1. Sr2HgP2 (strontium mercury phosphide) [Ibam, #72]: PBE calculated lowest direct bandgap 0.587 eV
2. In2AuCl3 [P-3m1], at 3 GPa: HSEsol calculated lowest direct bandgap 1.584 eV